Simulation summary

HSE06 run on Bi3AsS3 in P21/m finished: lattice constant a = 8.401 Å, lattice constant b = 4.109 Å, lattice constant c = 11.66 Å, density = 6.693 g/cm³, mean distance to the nearest neighbour = 2.651 Å, β of the conventional cell = 100.2 °